- Σ5 (310)[001] symmetric tilt coincidence-site-lattice boundary in CsCl-type RuAl with Ag occupying the Ru site, substitutional at a Ru site 0.6 Å from the GB plane, one solute per 0.84 nm²: r2SCAN (remark: not checked against measurements) solute binding energy relative to a substitutional site in bulk RuAl, negative if bound 0.47 eV